DFT results

1. hydroxylated α-cristobalite SiO2(101) (single silanols, 4.9 OH/nm²), band of the antisymmetric C-H stretch of CH3 bonded to O (6 modes per cell) at the reacting site before the step O-Hf(OMe)3* + H2O → O-Hf(OH)(OMe)2* + MeOH (earlier: Hf(OMe)4 monomer binds at O-H and loses OMe as MeOH), 1.6 nm² supercell: PBEsol (remark: such values missed their lab check in r2SCAN+rVV10) ω_harm (intensity-weighted mean) 2988 cm⁻¹